crystal; system; functional; remark; result
breakdown of SiH2N(CH3)2 already adsorbed on molybdenum (110) into N(CH3)2* and SiH2*; -; optB88-vdW//rev-vdW-DF2; the same calculation in rev-vdW-DF2 missed its lab check; transition-state energy relative to the adsorbed reactant 0.46 eV
reaction Ru(CH2CHCHCH2)(PhEt)* → Ru(CH2CHCHCH)(PhEt)* + H* on Ru(0001) precovered with 1.3 PhEt per nm²; 1.59 nm² cell, PhEt: ethylbenzene; r2SCAN+rVV10//rev-vdW-DF2; the same calculation in rev-vdW-DF2 missed its lab check on clean surfaces' barriers; "transition-state energy relative to the adsorbed reactant 0.22 eV; transition-state energy referenced to the vapor-phase reactant -2.80 eV; change in transition-state energy from the clean surface, with both energies relative to the gas 0.68 eV"